DFT results

Q: What does PBE0 give for neutral antisite Bi on the Tl sublattice in TlBiSe2 (space group R-3m, no. 166) (periodic cell with 28 atoms)?
A: The maximum atom-resolved spin moment is 0.000 μ_B.

Q: What does r2SCAN meta-GGA give for a two-dimensional crystal of V2Cl2FBr3 (remark: doubtful)?
A: The maximum atom-resolved spin moment is 1.562 μ_B.

Q: What does DFT (PBE) give for N incorporated on the Se sublattice in Na2ZnSe2 (space group Ibam, no. 72) (x_N = 12.5%) (remark: doubtful)?
A: The maximum atom-resolved spin moment is 0.264 μ_B.

Q: What does DFT (PBEsol) give for Heusler FeCo2Ge (space group Fm-3m)?
A: The maximum atom-resolved spin moment is 2.762 μ_B.

Task: estimate the r2SCAN meta-GGA result for manganochromite (MnCr2O4).
Answer: maximum atom-resolved spin moment 4.396 μ_B

Task: estimate the r2SCAN meta-GGA result for Cd incorporated on the Al sublattice in a sheet of AlS (1 out of 18).
Answer: maximum atom-resolved spin moment 0.106 μ_B

Task: estimate the HSE06 hybrid DFT result for WVSe2Te2 (space group P-6m2).
Answer: maximum atom-resolved spin moment 1.413 μ_B

Task: estimate the DFT (PBEsol) result for Sn incorporated on the Sb sublattice in tetragonal Mn2Sb (space group P4/nmm, no. 129) (1 out of 8) (remark: not the ground state).
Answer: maximum atom-resolved spin moment 2.971 μ_B

Q: What does DFT (PBE) give for ilmenite-type MnSnO3?
A: The maximum atom-resolved spin moment is 4.053 μ_B.

Q: What does HSE06 hybrid DFT give for Ti2VS4Se2 (space group P3m1)?
A: The maximum atom-resolved spin moment is 1.114 μ_B.

Task: estimate the PBE+D3(BJ) result for N incorporated on the O sublattice (site 1 of 4) in Mg5ZnO6 (space group P2/m, no. 10) (1 out of 12).
Answer: maximum atom-resolved spin moment 0.605 μ_B

Q: What does DFT (PBE) give for Ti incorporated on the In sublattice in CsRbLiInCl6 (space group F-43m, no. 216) (1 out of 4)?
A: The maximum atom-resolved spin moment is 1.045 μ_B.

Task: estimate the rVV10 result for GeCr2SiTe6 (space group R3).
Answer: maximum atom-resolved spin moment 2.999 μ_B

Q: What does HSEsol give for CdI2-type VTe2?
A: The maximum atom-resolved spin moment is 1.717 μ_B.

Q: What does DFT (PBE) give for neutral antisite Al on the As sublattice (site 2 of 2) in ordered AlSb0.25As0.75 (space group P-42m, no. 111) ((001)-oriented, in-plane biaxial strain of +1.5%, supercell size 64 atoms)?
A: The maximum atom-resolved spin moment is 0.658 μ_B.

Task: estimate the r2SCAN meta-GGA result for the (001) ε-FeSi surface (4.4 Å thick film).
Answer: maximum atom-resolved spin moment 2.586 μ_B

Q: What does DFT (PBE) give for a neutral missing Mo atom (site 2 of 2) in ordered W0.25Mo0.75S2 (space group Imm2, no. 44) (periodic cell with 24 atoms)?
A: The maximum atom-resolved spin moment is 0.030 μ_B.

Task: estimate the rev-vdW-DF2 result for a two-dimensional crystal of CdCl2-type NiCl2 (4-layer slab).
Answer: maximum atom-resolved spin moment 1.423 μ_B

Q: What does rev-vdW-DF2 give for a two-dimensional crystal of Cr4S3OBr4?
A: The maximum atom-resolved spin moment is 2.974 μ_B.

Task: estimate the r2SCAN+D3(BJ)-ATM result for Mo4GaS8 (space group F-43m).
Answer: maximum atom-resolved spin moment 0.166 μ_B

Q: What does DFT (PBE) give for a neutral S-on-W antisite in WMoS2Se2 (space group Cm) (36-atom cell)?
A: The maximum atom-resolved spin moment is 0.000 μ_B.

Q: What does DFT (PBE) give for neutral antisite Ca on the Pt sublattice in post-perovskite CaPtO3 (periodic cell with 30 atoms)?
A: The maximum atom-resolved spin moment is 0.272 μ_B.

Q: What does r2SCAN meta-GGA give for a neutral Na vacancy in alpha-NaAlO2 (space group R-3m) (52-atom cell)?
A: The maximum atom-resolved spin moment is 0.056 μ_B.

Q: What does AM05 give for a (10-10)-oriented film of K2RhF6 (~10 Å thick, outermost K replaced by Na)?
A: The maximum atom-resolved spin moment is 0.641 μ_B.